Computed values

[rev-vdW-DF2] B substituted for one Ti atom 4.2 Å below the TiN(100) surface, off-site relaxation of B (remark: run without spin, though it may be magnetic): distance from B to the nearest Ti = 2.40 Å